Calculations on one impact of a neutral 25 eV Ar atom on bare α-Al2O3 (0001) slab (incident along the normal, on a line that passes 0.74 Å from O 0.1 Å below the top and 1.36 Å from Al at the top, slab at 0 K) with r2SCAN molecular dynamics (remark: not checked against measurements; one trajectory, not a mean) yield a final polar angle of the scattered Ar atom relative to the surface normal of 11 degrees and a change in flight direction of the Ar projectile on reflection of 169 degrees.